Computed values

- Ba2UMnO6 [Fm-3m], W substituting for U, 1 in 4: PBEsol substitution energy 2.87 eV
- gupeiite (Fe3Si), vanadium-on-Si substitution, sublattice concentration 1/8: r2SCAN (remark: doubtful) substitution energy 0.40 eV
- ordered Si0.5Ge0.375Sn0.125 [Cmm2, no. 35], Co_Si defect (next to 1 Ge, 2 Si and 1 Sn), sublattice concentration 1/16: r²SCAN+rVV10 (remark: doubtful: it includes the strain energy of another functional's geometry) substitution energy 1.62 eV
- Mg3TiZn8 [P3m1, no. 156], Cd_Mg defect (next to 4 Mg and 12 Zn), sublattice concentration 1/9: PET-MAD-S 1.6 (machine-learned potential) substitution energy 0.31 eV
- Hf2Ta3Ge4 [P2_1/c, no. 14], Sb_Ge defect (next to 1 Ge, 4 Hf and 4 Ta), sublattice concentration 1/16: PET-OMat-S (machine-learned potential) substitution energy 1.35 eV
- rhombohedral perovskite BiAlO3, P_Al defect, sublattice concentration 1/8: AM05 (remark: doubtful: it includes the strain energy of another functional's geometry) substitution energy 5.79 eV
- 4H(b)-TaSe2, Sn_Se defect (site 2 of 2), sublattice concentration 1/24: optB88-vdW (remark: doubtful: it includes the strain energy of another functional's geometry) substitution energy 2.57 eV
- L12 NbRu3 [Pm-3m], Mn substituting for Nb, 1 in 8: PBEsol (remark: doubtful) substitution energy 1.17 eV